With DFT-PBEsol, we obtain for trigonal NbMnAs2(10-10) [#164] (12.4 Å film) a calculated band gap of 0.00 eV.

Calculations on orthorhombic CdSeO4 [#63] with hybrid DFT (HSE06) yield a calculated band gap of 3.56 eV.

With PBE0@PBE, we obtain for rock-salt NaH(110) (3.4 Å film) a calculated band gap of 4.51 eV.

Calculations on rhombohedral AlScN2 [#166] with RPBE yield a calculated band gap of 0.83 eV.

Calculations on monoclinic TiSiN2O [#9] with HSEsol yield a calculated band gap of 3.62 eV.

With DFT-PBE, we obtain for the (110) surface of zinc-blende GaN [F-43m] (4.8 Å film) a calculated band gap of 1.37 eV. As measured, bulk GaN (zincblende, F-43m) has a band gap of 3.3 eV (0 K).

With PBE0@PBE, we obtain for 3C-GeC a calculated band gap of 3.01 eV.

With HSE06@PBE, we obtain for orthorhombic Tl2ClI [#38] a calculated band gap of 2.05 eV.

Calculations on a sheet of PtPBr [P3m1] (5 layers) with DFT (LDA) yield a calculated band gap of 0.21 eV.

With HSE06@PBE, we obtain for MgPbS2 [Pmmn] a calculated band gap of 1.72 eV.

With hybrid DFT (HSE06), we obtain for an atomically thin sheet of rhombohedral Sb2Te3 [#166] (2 layers) a calculated band gap of 0.60 eV. Measurements on bulk Sb2Te3 (rhombohedral, R-3m) find a band gap of 0.3 eV.

Calculations on a (11-20)-oriented film of CrB2 (about 7 Å thick) with DFT-PBEsol yield a calculated band gap of 0.00 eV.